Calculated properties

1. MgScPt4Si2 [Amm2], neutral Pt vacancy (site 2 of 2), 24-atom cell: r2SCAN electronic DOS in a window of about ±0.4 eV centered on the Fermi energy 0.335 states/eV per atom